At the r2SCAN+U level, Mn3Fe2V(PO4)6 [P1] shows a volume of 12 Å³/atom.
At the r2SCAN+rVV10 level, Ag(NH3)2F·2NH3 [Pnna] shows a volume of 8 Å³/atom.